Computed values

amorphous InGaZnO4 (cooled at 270 K/ps), O atom (neighbours Ga at 1.84 Å (which has 4 O), Ga at 2.00 Å (4 O), In at 2.21 Å (5 O); 2.5 Å from the defect) at an O vacancy (charge +1; the missing O was bonded to 1 In and 2 Ga; nearest metals Ga at 1.5 Å, Ga at 1.7 Å, In at 2.4 Å, In at 3.4 Å and In at 3.7 Å) / HSE06 on r²SCAN geometries (remark: a learned potential made the glass; this form is never the stable one in HSE06) / s-orbital spin population in the atom's PAW sphere: 0.015 electrons / atomic p spin population (PAW sphere): 0.079 electrons